PBE0-D3(BJ) on r2SCAN+rVV10 geometries run on Zr2Al2O7 glass, reaction Al-O + NH3 → Al-NH2 + H-O of one molecule with one Al-O bond, one scissile bond (1.85 Å, chosen for a low TS), attacked Al center bound to 5 O, leaving-group O to 1 Al and 3 Zr at 91°, 101° and 110° to the scissile bond (remark: a learned potential made the glass; the attacked bond doesn't fully break) finished: calculated gap of the cell at Γ (at the transition state) = 5.56 eV, calculated gap of the cell at Γ (in the product) = 5.76 eV
r2SCAN+rVV10 run on glassy SiO_x at x = 1.75 (Si40O70 structural model), reaction Si-O + NH3 → Si-NH2 + H-O of one molecule with one Si-O bond, for one 1.63 Å Si–O bond chosen for its low-energy transition state, attacked Si coordinated by 4 O, leaving O by 2 Si, Si–O–Si angle 140° (remark: the glass is a bond-switching model) finished: calculated gap of the cell at Γ (before the molecule comes) = 4.81 eV, calculated gap of the cell at Γ (with the molecule beside it, before it reacts) = 4.85 eV, calculated gap of the cell at Γ (at the transition state) = 4.90 eV, calculated gap of the cell at Γ (in the product) = 4.82 eV
PBE0-D3(BJ) on r2SCAN+rVV10 geometries run on amorphous SiO2 containing one OH for every six silicon atoms (simulated as Si36O75H6), reaction Si-O + HF → Si-F + H-O of one molecule with one Si-O bond, single typical site: bond length 1.61 Å, Si under attack with 4 O neighbors, departing O with 2 Si neighbors and a bond angle of 156° (remark: the glass is a bond-switching model) finished: calculated gap of the cell at Γ (before the molecule comes) = 8.18 eV, calculated gap of the cell at Γ (with the molecule beside it, before it reacts) = 8.18 eV
PBE0-D3(BJ) on r2SCAN+rVV10 geometries run on Si2N2O glass, reaction Si-O + H2O → Si-OH + H-O of one molecule with one Si-O bond, attack on Si bonded to 1 O and 3 N, cleaving one typical 1.64 Å bond to O that bridges 2 Si at 114° (remark: a learned potential made the glass; the attacked bond doesn't fully break) finished: calculated gap of the cell at Γ (at the transition state) = 5.03 eV, calculated gap of the cell at Γ (in the product) = 5.00 eV
PBE0-D3(BJ) on r2SCAN+rVV10 geometries run on P-doped silica glass (PSG, atomic P/Si = 1/8, Si32P4O74 supercell), reaction Si-O + HF → Si-F + H-O of one molecule with one Si-O bond, single typical site: bond length 1.62 Å, Si under attack with 4 O neighbors, departing O with 2 Si neighbors and a bond angle of 148° (remark: the glass is a bond-switching model) finished: calculated gap of the cell at Γ (before the molecule comes) = 7.79 eV, calculated gap of the cell at Γ (with the molecule beside it, before it reacts) = 7.78 eV, calculated gap of the cell at Γ (at the transition state) = 7.75 eV, calculated gap of the cell at Γ (in the product) = 7.76 eV
PBE0-D3(BJ) on r2SCAN+rVV10 geometries run on organosilicate glass (SiCOH) with one methyl group to each Si (modelled as Si22C22O33H66), reaction Si-O + NH3 → Si-NH2 + H-O of one molecule with one Si-O bond, at one 1.63 Å bond picked for a low transition state, with the attacked Si bonded to 3 O and 1 C, and the leaving O to 2 Si at an angle of 140° to the bond (remark: the glass is a bond-switching model) finished: calculated gap of the cell at Γ (before the molecule comes) = 7.65 eV, calculated gap of the cell at Γ (with the molecule beside it, before it reacts) = 7.25 eV, calculated gap of the cell at Γ (at the transition state) = 6.54 eV, calculated gap of the cell at Γ (in the product) = 7.18 eV
PBE0-D3(BJ) on r2SCAN+rVV10 geometries run on Al2SiO5 glass, reaction Si-O + H2O → Si-OH + H-O of one molecule with one Si-O bond, at a representative 1.66 Å Si–O bond, with the attacked Si coordinated by 4 O, and the leaving O by 1 Si and 2 Al at 106° and 116° to that bond (remark: a learned potential made the glass; the highest of 2 saddles; the attacked bond doesn't fully break; a higher saddle may lie on the way) finished: calculated gap of the cell at Γ (at the transition state) = 6.50 eV
PBE0-D3(BJ) on r2SCAN+rVV10 geometries run on hydrogenated amorphous silicon carbonitride (a-SiCN:H, 39 at.% H, Si36N22C28H54 cell), reaction Si-N + H2O → Si-OH + H-N of one molecule with one Si-N bond, cleavage of one 1.75 Å bond selected for a low-lying TS, attacked Si coordinated to 1 H and 3 N, departing N to 3 Si at 113° and 122° relative to the cleaved bond (remark: the glass is a bond-switching model; the highest of 2 saddles) finished: calculated gap of the cell at Γ (at the transition state) = 5.56 eV
PBE0-D3(BJ) on r2SCAN+rVV10 geometries run on reduced-density amorphous SiO2, reaction Si-O + H2O → Si-OH + H-O of one molecule with one Si-O bond, single site chosen for a low-energy TS and product: bond length 1.63 Å, Si under attack bound to 4 O, departing O bound to 2 Si with a bond angle of 160° (remark: the glass is a bond-switching model) finished: calculated gap of the cell at Γ (before the molecule comes) = 8.24 eV, calculated gap of the cell at Γ (with the molecule beside it, before it reacts) = 7.82 eV, calculated gap of the cell at Γ (at the transition state) = 7.97 eV, calculated gap of the cell at Γ (in the product) = 8.12 eV
PBE0-D3(BJ) on r2SCAN+rVV10 geometries run on SrTiO3 glass, reaction Sr-O + H2O → Sr-OH + H-O of one molecule with one Sr-O bond, at one 2.63 Å bond chosen for a low-lying TS, where the attacked Sr has 7 O neighbors and the leaving O has 1 Ti and 3 Sr, at 90°, 118° and 145° to the bond (remark: a learned potential made the glass; the attacked bond doesn't fully break) finished: calculated gap of the cell at Γ (at the transition state) = 5.48 eV, calculated gap of the cell at Γ (in the product) = 5.49 eV
PBE0-D3(BJ) on r2SCAN+rVV10 geometries run on amorphous Si40C44H60 (SiC:H, [H] = 42 at.%), reaction Si-CH3 + NH3 → Si-NH2 + CH4 of one molecule with one Si-CH3 bond, single typical site, bond length 1.89 Å, first shell of target Si: 4 C, of leaving C: 3 H and 1 Si, angles to the bond at C: 111°, 111°, 112° (remark: the glass is a bond-switching model) finished: calculated gap of the cell at Γ (before the molecule comes) = 4.67 eV, calculated gap of the cell at Γ (with the molecule beside it, before it reacts) = 4.66 eV, calculated gap of the cell at Γ (at the transition state) = 3.74 eV, calculated gap of the cell at Γ (in the product) = 4.68 eV
PBE0-D3(BJ) on r2SCAN+rVV10 geometries run on amorphous MgSiO3, reaction Si-O + NH3 → Si-NH2 + H-O of one molecule with one Si-O bond, at one 1.65 Å bond picked for a low transition state, with the attacked Si bonded to 4 O, and the leaving O to 1 Si and 2 Mg at angles of 93° and 113° to the bond (remark: a learned potential made the glass; the highest of 2 saddles) finished: calculated gap of the cell at Γ (at the transition state) = 6.34 eV
PBE0-D3(BJ) on r2SCAN+rVV10 geometries run on AlN glass, reaction Al-N + HBr → Al-Br + H-N of one molecule with one Al-N bond, one site picked for a low TS, d(Al–N) = 1.86 Å, CN(attacked Al) = 4 N, CN(leaving N) = 4 Al, ∠Al–N–Al = 86°, 107°, 162° to the bond (remark: a learned potential made the glass; the molecule falls apart with no barrier; the attacked bond doesn't fully break) finished: calculated gap of the cell at Γ (in the product) = 4.28 eV
r2SCAN+rVV10 run on Sc2O3 glass, reaction Sc-O + H2O → Sc-OH + H-O of one molecule with one Sc-O bond, at one representative 2.31 Å Sc–O bond, attacked Sc coordinated by 7 O, leaving O by 4 Sc at 90°, 100° and 132° to that bond (remark: a learned potential made the glass; a higher saddle may lie on the way) finished: calculated gap of the cell at Γ (at the transition state) = 4.09 eV
PBE0-D3(BJ) on r2SCAN+rVV10 geometries run on amorphous organosilicate dielectric (SiCOH) with a CH2 bridge fraction of 0.25 (model composition Si32C16O48H32), reaction Si-O + H2 → Si-H + H-O of one molecule with one Si-O bond, attack on Si bonded to 3 O and 1 C, cleaving one typical 1.62 Å bond to O that bridges 2 Si at 138° (remark: the glass is a bond-switching model) finished: calculated gap of the cell at Γ (before the molecule comes) = 7.01 eV, calculated gap of the cell at Γ (with the molecule beside it, before it reacts) = 7.04 eV, calculated gap of the cell at Γ (at the transition state) = 6.62 eV, calculated gap of the cell at Γ (in the product) = 7.01 eV
PBE0-D3(BJ) on r2SCAN+rVV10 geometries run on borophosphosilicate glass with three B and two P to 14 Si (modelled as Si28B6P4O75), reaction P-O + NH3 → P-NH2 + H-O of one molecule with one P-O bond, at one 1.57 Å bond picked as typical, with the attacked P bonded to 4 O, and the leaving O to 1 P and 1 Si at an angle of 138° to the bond (remark: the glass is a bond-switching model; the highest of 2 saddles; the H passes by way of another atom; a higher saddle may lie on the way) finished: calculated gap of the cell at Γ (at the transition state) = 6.75 eV